| formula | case | functional | remark | result |
|---|---|---|---|---|
| gaseous MgCp | name: (cyclopentadienyl)magnesium | ωB97M-V//ωB97X-D3(BJ) | not checked against measurements | vertical ionization energy 6.60 eV; adiabatic ionization energy 6.44 eV; vertical electron affinity 0.79 eV; adiabatic electron affinity 1.05 eV; anion vertical detachment energy 1.89 eV |
| gaseous PH2Br | name: bromophosphine | CCSD(T)//ωB97X-D3(BJ) | - | vertical ionization energy 10.00 eV |
| gaseous GaMeEt | name: ethyl(methyl)gallium | r2SCAN-D4//ωB97X-D3(BJ) | not checked against measurements | vertical ionization energy 6.96 eV; adiabatic ionization energy 5.93 eV; vertical electron affinity 0.52 eV; adiabatic electron affinity 0.92 eV; anion vertical detachment energy 1.17 eV |
| gaseous ZrMeCl3 | name: trichloro(methyl)zirconium | PBE0-D3(BJ)//ωB97X-D3(BJ) | not checked against measurements | vertical ionization energy 10.43 eV; adiabatic ionization energy 9.52 eV; vertical electron affinity 0.67 eV; adiabatic electron affinity 1.18 eV; anion vertical detachment energy 1.82 eV |
| gaseous Sn(NMe2)3 | name: tris(dimethylamido)tin | r2SCAN-D4//ωB97X-D3(BJ) | not checked against measurements | vertical ionization energy 6.35 eV; adiabatic ionization energy 6.52 eV; vertical electron affinity 1.29 eV; adiabatic electron affinity 2.06 eV; anion vertical detachment energy 2.26 eV |
| gaseous PbOF2 | name: difluorooxolead | CCSD(T)//ωB97X-D3(BJ) | not checked against measurements | vertical ionization energy 11.37 eV; adiabatic ionization energy 11.05 eV; vertical electron affinity 2.49 eV; adiabatic electron affinity 3.95 eV |
| gaseous GeFI2 | name: fluorodiiodogermyl radical | r2SCAN-D4//ωB97X-D3(BJ) | not checked against measurements | vertical ionization energy 8.84 eV; adiabatic ionization energy 8.16 eV; adiabatic electron affinity 3.65 eV |
| gaseous FeH(CO)4 | name: tetracarbonylhydridoiron | B2GP-PLYP-D3(BJ)//ωB97X-D3(BJ) | not checked against measurements | vertical ionization energy 9.16 eV; adiabatic ionization energy 9.00 eV |
| gaseous HfF2(NMe2) | name: (dimethylamido)difluorohafnium | B2GP-PLYP-D3(BJ)//ωB97X-D3(BJ) | not checked against measurements | vertical ionization energy 7.02 eV; adiabatic ionization energy 6.81 eV; vertical electron affinity 0.71 eV; adiabatic electron affinity 0.74 eV; anion vertical detachment energy 0.80 eV |
| gaseous Sb2 | name: diantimony | r2SCAN-D4//ωB97X-D3(BJ) | not checked against measurements | vertical ionization energy 8.57 eV; adiabatic ionization energy 8.34 eV; vertical electron affinity 1.24 eV; adiabatic electron affinity 1.43 eV; anion vertical detachment energy 1.38 eV |
| gaseous AlCl(NMe2) | name: chloro(dimethylamido)aluminium | ωB97M-V//ωB97X-D3(BJ) | not checked against measurements | vertical ionization energy 7.98 eV; adiabatic ionization energy 6.98 eV; vertical electron affinity 1.35 eV; adiabatic electron affinity 1.86 eV; anion vertical detachment energy 2.26 eV |
| gaseous Rh(OH)3 | name: trihydroxorhodium | ωB97M-V//ωB97X-D3(BJ) | not checked against measurements | vertical ionization energy 9.43 eV; adiabatic ionization energy 9.21 eV; vertical electron affinity 0.93 eV; adiabatic electron affinity 2.24 eV; anion vertical detachment energy 2.99 eV |